{"compound": "NiPd2CoGe4", "space_group": "Pm", "system": "+0.75% [001] uniaxial strain", "method": "SevenNet-0 (machine-learned potential)", "remark": "doubtful: it relaxed to a cell whose proportions differ from the given one's by over 8%", "mean atomic volume [Å³ per atom]": 15}
{"compound": "ordered LiTa0.5Nb0.5O3", "space_group": "R-3", "system": "+1.5% [11-20] uniaxial strain", "method": "HSE06@PBE", "calculated minimum vertical band gap [eV]": 4.793}
{"compound": "hcp Nb", "method": "EAM (force field)", "remark": "doubtful: it relaxed to a cell whose proportions differ from the given one's by over 8%", "total energy with respect to the P6/mmm structure [meV atom⁻¹]": 19.73}
{"compound": "cubic HfO2", "space_group": "Fm-3m", "method": "GGA-PBE", "calculated minimum vertical band gap [eV]": 3.822, "experiment": "HfO2 (phase not stated): smallest direct gap 5.9 eV"}